r2SCAN predicts that monazite-type lanthanum vanadate (011) (O-terminated, with O and LaV beneath, from the bulk band edges) has an ionization potential of 7.51 eV.

HSE06 gives the (001) face of bismuth titanium oxide Bi$_{2}$TiO$_{5}$ [Pnma, #62] (Bi-terminated, with O and O beneath, from the bulk band edges) an ionization potential of 5.44 eV.

HSE06 gives Y on Ge's site next to interstitial H in alpha-quartz GeO2 [P3121] (remark: the host may rearrange around Y_Ge–H_i(+2); Y_Ge can rearrange into a lower defect; the host may rearrange around Y_Ge(+2); a lower state of Y_Ge(+2) may be missing) a binding energy (positive if they attract) (Fermi level at the host's own trapped hole's level) of 0.18 eV.

r2SCAN gives the (110) face of barium niobium oxide Ba$_{5}$Nb$_{2}$O$_{10}$ [Cmc2$_{1}$, #36] (terminated by half a plane of Ba$_{4}$O$_{2}$, with O beneath) an outer atoms move out from slab middle (O) of -0.11 Å.

r2SCAN with HSE06 band edges predicts that O$_{i}$ in lithium copper oxide LiCuO [I4/mmm, #139] (remark: further charges may be stable) has a unpaired electrons (charge 0) of 2, a unpaired electrons (charge -1) of 1 and a unpaired electrons (charge -2) of 0.00.

r2SCAN with HSE06 band edges predicts that La$_{Ba}$ in barium vanadium nitride Ba$_{2}$VN$_{3}$ [Cmce, #64] (8f site at (0, 0.14, 0.58), most favorable growth conditions for the defect) (remark: further charges may be stable) has a formation energy with Fermi level in mid gap of -1.19 eV.

r2SCAN gives the (101) face of Ba-Pd-Au-In compound BaPdAuIn$_{2}$ [P4/nmm, #129] (Ba-terminated, with PdIn beneath) a surface energy of 0.82 J/m².

r2SCAN with HSE06 band edges gives Mn$_{i}$ in hafnium oxide [Pca2$_{1}$, #29] (remark: further charges may be stable) a transition level above valence band (+4/+3) of 1.93 eV, a transition level below conduction band (+4/+3) of 4.16 eV, a transition level above valence band (+3/+2) of 2.55 eV, a transition level below conduction band (+3/+2) of 3.53 eV, a transition level above valence band (+2/+1) of 3.53 eV and a transition level below conduction band (+2/+1) of 2.56 eV.

HSE06 gives Cu vacancy in BaYCuSe3 [Cmcm] a transition level above valence band (0/-1) of 0.04 eV and a transition level below conduction band (0/-1) of 1.74 eV.

r2SCAN with HSE06 band edges gives Sb$_{Sn}$ in half-Heusler SnAuSc (defect formation energy minimized over growth conditions) a formation energy with Fermi level in mid gap of 0.07 eV.

r2SCAN+rVV10 with HSE06 band edges gives S$_{Hg}$ in mercury cadmium sulfide HgCd$_{2}$S$_{3}$ [Cc, #9] (defect formation energy minimized over growth conditions) (remark: further charges may be stable) a formation energy with Fermi level at valence band top (charge +2) of 1.08 eV, a formation energy with Fermi level at valence band top (charge +1) of 1.25 eV and a formation energy with Fermi level at valence band top (charge 0) of 2.03 eV.

r2SCAN+rVV10 with HSE06 band edges predicts that Sn on In's site in BiInS3 [P21/m] (in the growth that favours it most) (remark: further charges may be stable) has a formation energy with Fermi level at valence band top (charge +1) of -1.05 eV and a formation energy with Fermi level at valence band top (charge -1) of 1.87 eV.

r2SCAN gives the (100) face of Sc-Pd-Sn compound ScPd$_{2}$Sn$_{2}$ [Pmmn, #59] (ScPd$_{2}$Sn$_{2}$-terminated, with ScPd$_{2}$Sn$_{2}$ beneath) a work function of 4.27 eV.

r2SCAN+rVV10 gives the (100) surface of ZnMnAl4Se8 [P-4] (ending in Se over Se (out of 3 Se) and ZnAl2 and, on the other side, ending in 2 Se (out of 3 Se) over MnAl2) a mean surface energy of 0.72 J/m², a filled surface states above valence top of 0.90 eV and a mean tensile surface stress averaged over directions of 0.1 N/m.

HSE06 predicts that the (010) surface of 2-MnP4 [P-1] (ending in P over P and Mn, from the bulk band edges) has an electron affinity of 4.24 eV.

r2SCAN+rVV10 with HSE06 band edges gives O$_{P}$ in indium gallium phosphide In$_{7}$GaP$_{8}$ [F-43m, #216] (on the 16e position, fractional coordinates 0.88, 0.88, 0.88) a zero phonon line (hole capture at charge 0) of 1.13 eV, a relaxation energy (hole capture at charge 0) of 0.13 eV, a mean phonon energy (hole capture at charge 0) of 29 meV, a lower bound on the Huang Rhys factor (hole capture at charge 0) of 4.5, a classical barrier to nonradiative capture (hole capture at charge 0) of 1.95 eV and an emission peak if radiative (hole capture at charge 0) of 1.00 eV.